DFT results

Calculations on the reaction O-InMe2* + H → O-InMe(CH2)* + H2 (hydrogen abstraction by a radical; following O-H* + InMe3 → O-InMe2* + CH4; the grafted In is bonded to one O and one OH of the surface) on α-cristobalite SiO$_2$(101) with a single-silanol density of 4.9 nm⁻² (cell area 1.63 nm²) with RPBE//r2SCAN+rVV10 (remark: not checked against measurements) yield a reaction energy (from the separated reactants to the separated products) of -0.08 eV, a reaction energy (from the separated reactants to the adsorbed products, before desorption) of -0.05 eV and a desorption energy of the gaseous product of -0.03 eV. With LDA, we obtain for the 8-formula-unit anatase TiO$_2$ cell containing 2 Lu_Ti and 1 oxygen vacancy (V_O) (relaxed to zero stress, lowest-energy configuration sampled) (remark: the same calculation in r2SCAN+rVV10 missed its lab check; the anatase cell is probably only metastable; the anatase cell is partly reconstructed; these methods wrongly put other TiO2 phases below rutile) an energy relative to the rutile phase of -59.3 meV per formula unit. Calculations on an O atom (bonded to 3 Ga; 3.47 Å from the defect) at interstitial H (charge -1; as H on metal; nearest metals Ga at 1.6 Å, Ga at 2.6 Å, Ga at 3.1 Å, Ga at 3.2 Å and Ga at 3.3 Å) in amorphous oxide of In and Ga in the atomic ratio 1:5 with r2SCAN (remark: such values missed their lab check; a learned potential made the glass; usually not the lowest form at this charge) yield a quadrupole coupling C_Q of ¹⁷O of -4.40 MHz and a field-gradient asymmetry η of 0.88. With PBEsol ΔSCF on r2SCAN+rVV10 geometries, we obtain for a Cl atom (bonded to Ga of the surface) of the adsorbed product of the step HfCl4 → HfCl3* + Cl* on GaAs(110) (clean surface) (coverage 0.74 × 10¹⁴ cm⁻²) (remark: not checked against measurements; the product may have lower forms) a core-level Cl 2p3/2 binding-energy shift (relative to Cl bonded to Hf in gaseous HfCl4) of -3.25 eV. With r2SCAN+rVV10, we obtain for ZrO$_2$ in the polar orthorhombic Pca2_1 structure with Y replacing 6.25% and Ce replacing 3.12% of the cations, charge-balanced by vacancies on 1.56% of the O sites (σ = 0, one Zr$_{29}$Y$_2$CeO$_{63}$ SQS supercell, coherent polarization reversal with polar/spacer layer exchange) a mean travel of the anions relative to the cations of 0.501 Å and an effective charge of an anion over its travel of -1.96 e. Calculations on ruthenium diffusion via vacancies in NbB$_2$ (P6/mmm) (substituting for Nb, as a complex with a vacant Nb site) with r2SCAN (remark: not checked against measurements; the ideal crystal is unstable in this method; an upper bound; a lower path may be missing; activation energies built on it missed their lab check) yield a migration barrier (within the (001) plane) of 4.71 eV, a upper bound on the migration barrier (in all three dimensions) of 7.66 eV and a top of the highest hop in which the guest moves (above the lowest guest-vacancy pair) of 2.71 eV. With transition-state theory on r2SCAN-D4//PBE0-D3(BJ), we obtain for the gas-phase reaction MoO2Cl2 + HF → MoO2FCl + HCl (remark: not checked against measurements; the barrier from the reactants' complex may be much higher) a log10 of the rate per molecule in s⁻¹ under 100 Pa of the co-reactant (200 °C) of -0.6, a log10 of the rate per molecule in s⁻¹ under 100 Pa of the co-reactant (300 °C) of 0.0 and a log10 of the rate per molecule in s⁻¹ under 100 Pa of the co-reactant (400 °C) of 0.4. With transition-state theory on optB88-vdW//r2SCAN+rVV10, we obtain for RuO4 adsorbed on a full inhibitor layer of butylamine (bound by BuNH2 → C4H11N*; 1.7 per nm²), less one molecule per cell, on amorphous Si3N4 with 4.3 NH2 and 4.3 NH per nm² (1.16 nm² cell, gas at 10 Pa) (remark: not checked against measurements; a better pose may have been missed; one patch of a glass that a learned potential made; the adsorbed precursor is ionized, so this holds only at about one per cell; the slab has a lower form; with estimated vibrations) a log10 of the equilibrium fractional coverage by the intact molecule, ignoring reactions (250 °C) of -2.4. With RPBE//rev-vdW-DF2, we obtain for the reaction Nb(Cp)* → Nb(cyclo[CCHCHCHCH])* + H* on Si-terminated NbSi2(10-12) (remark: this method puts whole depositions too far uphill) a reaction energy (each species adsorbed separately) of 0.36 eV. With RPBE, we obtain for a substitutional hafnium dopant in Cu (Fm$\bar{3}$m) (remark: the same calculation in PBEsol missed its lab check) an isotropic principal value of the elastic dipole (positive if it expands the crystal) of 8.6 eV. With ωB97M-V/SMD//B3LYP-D4, we obtain for the second transition state in the aqueous cleavage of the Si-O bond of Si(OH)F2-OH by HF (3 further explicit waters, etchant at 1 mol/L, associative path; at this point: H transfer) a Si-O Wiberg bond order (bond to the leaving group) of 0.61, an intrinsic atomic orbital charge on the central Si of 2.02 e and an intrinsic atomic orbital charge on the leaving O of -0.79 e. With LAK on r2SCAN geometries, we obtain for an In atom (bonded to 6 O; 2.67 Å from the defect) at interstitial H (charge +1; as a hydroxyl; nearest metals In at 2.7 Å, Ga at 2.7 Å, In at 2.8 Å, In at 2.8 Å and Ga at 3.2 Å) in non-crystalline In–Ga–Zn oxide with [In]:[Ga]:[Zn] = 4:2:3 (remark: such values missed their lab check, which had only other elements; a learned potential made the glass) a quadrupole coupling C_Q of ¹¹⁵In of 114 MHz. Calculations on the aqueous cleavage of the Si-O bond of Si(OH)F2-OSiH3 (a cluster model of SiO2) by NH2OH (by its O) (3 further explicit waters, etchant at 1 mol/L, an alternative to the lowest path found, associative path) with ωB97M-V/SMD//B3LYP-D4 (remark: this method missed its lab check) yield a Gibbs energy barrier at 25 °C (largest rise from the reactants or any minimum reached first) of 72.0 kJ/mol. With LAK on r2SCAN geometries, we obtain for an In atom (with a share of the trapped electrons; neighbours O at 2.11, 2.23, 2.24, 2.32 and 2.32 Å; nearest metal In at 2.86 Å; 3.62 Å from the defect) at an O vacancy holding one H (charge -1; as H on metal; the missing O was bonded to 1 In and 2 Zn; nearest metals Zn at 1.9 Å, Zn at 2.3 Å, Zn at 2.9 Å, In at 2.9 Å and Zn at 3.3 Å) in non-crystalline In–Ga–Zn oxide with [In]:[Ga]:[Zn] = 1:1:2 (remark: such values missed their lab check, which had only other elements; a learned potential made the glass; it may ionize in a larger cell; metals trap two of the electrons, and in HSE06 such forms are almost never as stable as charge +1; includes a lasting rearrangement of the glass) a quadrupole coupling C_Q of ¹¹⁵In of 142 MHz and a field-gradient asymmetry η of 0.46. With LDA, we obtain for monoclinic (P21/c) HfO2 with La on 12.5% of the cation sites, Ti on 6.25% of the cation sites and compensating vacancies on 3.12% of the O sites (stress-free, one quasi-random Hf26La4Ti2O62 cell) a mean static permittivity (at fixed strain) of 20.6, a lowest principal static permittivity (at fixed strain) of 16.3, a middle principal static permittivity (at fixed strain) of 21.2 and a highest principal static permittivity (at fixed strain) of 24.3. Calculations on CaNiGeH (P4/nmm) (r2SCAN-relaxed structure) with r2SCAN yield a mean Fermi velocity of 5.90 ×10⁵ m/s.